Computed values

Formula, System, Theory, Remark, Result
Al_6 cluster on α-cristobalite SiO2(101) functionalized with F at 4.9 per nm², "most stable cluster geometry obtained, surface reaction not included", rev-vdW-DF2, the same calculation in r2SCAN+rVV10 missed its lab check; rests on an intact structure that is metastable against reacting with the surface, binding energy per atom against isolated adatoms (positive if bound) 1.72 eV; energy to detach one atom as an isolated adatom 2.71 eV; energy per atom relative to the bulk metal 1.38 eV; binding energy per atom against free atoms (positive if bound) 1.97 eV; energy to split into adsorbed clusters of 4 and 2 atoms 3.70 eV; energy to split into adsorbed clusters of 3 and 3 atoms 3.51 eV
silicon-I, "substitutional tungsten dopant (WSi), charge 0, spin 1, about Td symmetry, nucleus: W with 4 Si at 2.44 to 2.45 Å, part of the defect and with the most spin", PBEsol on HSE06 geometries, "transition-metal guests' couplings missed their lab check; the orbital term is left out, and may be large; the isotropic part lacks core polarization", axial ¹⁸³W hyperfine coupling b (A∥ = a + 2b) 0.00 MHz
a-InGaZnO4 (cooling rate 270 K/ps), "O atom (neighbours Ga at 1.86 Å (which has 4 O), In at 2.14 Å (4 O), In at 2.14 Å (5 O); 2.61 Å from the defect) at an O vacancy (charge +1; the missing O was bonded to 2 In, 1 Ga and 1 Zn; nearest metals Ga at 1.9 Å, Zn at 2.0 Å, In at 2.2 Å, In at 2.3 Å and Ga at 3.7 Å)", DFT (r2SCAN), a learned potential made the glass; it may ionize in a larger cell; this form is never the stable one in HSE06, net s spin on the atom (in its PAW sphere) 0.013 electrons; net p spin on the atom (in its PAW sphere) 0.019 electrons
Ge–H bond breaking by F⁻ attack on GeH2(SiH3)-H in water (cluster model for SiGe), "with 3 extra water molecules treated explicitly, 1 mol L⁻¹ etchant, direct pathway involving no adduct", ωB97M-V/SMD//B3LYP-D4, this method missed its lab check; ωB97M-V's barriers for Ge and SiGe are far above those from measured etch rates, "Gibbs energy barrier at 25 °C (largest rise from the reactants or any minimum reached first) 178.4 kJ/mol; log10 of the Eyring rate per bond in s⁻¹ (25 °C, 1 mol/L of etchant) -18.5; log10 of the second-order Eyring rate constant per bond in L mol⁻¹ s⁻¹ (25 °C, dilute limit) -18.5"